r²SCAN run on Rb4HgAs2 (R-3m, no. 166) finished: cell volume per atom = 43 Å³/atom
r²SCAN+rVV10, from the optical spectrum run on KNa2Ni2N2 (P4/mbm) finished: Drude plasma energy ħω_p = 4.53 eV